splitting of surface-bound Ta(NH)Br2 into surface-bound TaBr2 and NH on the nitrogen-terminated (10-11) face of the epsilon phase of TaN / rev-vdW-DF2 (remark: the saddle has no imaginary mode on a rigid slab) / d_TS(Ta-N), breaking bond: 3.09 angstrom / Bader charge on the adsorbate in the transition state (net): -0.58 e / zero-point energy correction to the forward activation energy: -0.01 eV